Simulation summary

r²SCAN run on CsNO₂ in No. 63 finished: volume = 20.8 Å³/atom
r²SCAN run on CsZr₂Sn₂Te₂ in No. 139 finished: volume = 29.5 Å³/atom
HSE run on Rb₂ThF₆ in No. 189 finished: computed band gap = 8.72 eV
HSE run on CsCaZrF₇ in No. 63 finished: computed least direct gap = 8.41 eV
r²SCAN run on tetragonal ZrAl₃ finished: bulk modulus = 110 GPa
r²SCAN+rVV10 run on LiBaPt2Al2 in P-3m1, (0001) surface finished: surface energy = 0.97 J/m2
GGA-PBE run on L12 TiIr₃ (221) surface finished: surface energy = 2.74 J/m2
DD-r²SCANH with spin-orbit coupling run on Na₂SeO₄ in No. 70 finished: computed band gap = 8.45 eV
VASP (LAK) run on Al₄AsSb₃ on AlGa₃Sb₄ (ε = +0.6%) with anion-first stacking (remark: positive if it keeps its carrier in the second material) finished: valence band offset = 0.418 eV, conduction band offset = -0.0711 eV
r²SCAN run on Rh₂Ga₉ in No. 7, interstitial H atom finished: binding energy of one added H atom = -0.35 eV, volume that one added H atom takes up = 3.8 Å³, change of the cell's net moment with one H atom added = 0.00 μB
learned potential, on a structure that it relaxed and DFT didn't run on alpha-Rh₂As (111) surface finished: adsorption energy of H by a learned potential, which relaxed the structure = 0.15 eV, adsorption energy of CH3 by a learned potential, which relaxed the structure = 0.80 eV, adsorption energy of H less that of CH3 by a learned potential, which relaxed the structure = -0.65 eV
HSE06+D3 run on TlBi₄O₄Cl₇ in No. 9 finished: density = 6.89 g/cm³